Calculated properties

* NiAl (nickel monoaluminide) (Pm$\bar{3}$m), vacancy-mediated Mn diffusion, occupying the Al lattice site, associated with a missing Al atom: PBEsol on r2SCAN geometries (remark: not checked against measurements) solute–vacancy binding energy (positive = attractive) -0.02 eV